Calculated properties

tetragonal CrPd3Ti4 (P4/mmm), (110) facet, 4.1 Å film
functional: r2SCAN meta-GGA
density of states within about 0.2 eV of the Fermi level: 1.167 states/eV per atom
spin polarisation near the Fermi level: 9.11 %
largest spin moment on one atom: 2.879 μB

cubic CrV (Fd-3m), (111) facet, 13.3 Å film
functional: DFT (PBEsol)
density of states within about 0.2 eV of the Fermi level: 0.874 states/eV per atom

rhombohedral Hf3Te8V (R-3m), 2D slab, 2 layers
functional: GAM
density of states within about 0.2 eV of the Fermi level: 0.479 states/eV per atom
spin polarisation near the Fermi level: 61.52 %

MnGeTe3 (R-3), sheet, 2 layers
functional: r2SCAN meta-GGA
density of states within about 0.2 eV of the Fermi level: 0.420 states/eV per atom
spin polarisation near the Fermi level: 99.87 %
largest spin moment on one atom: 4.278 μB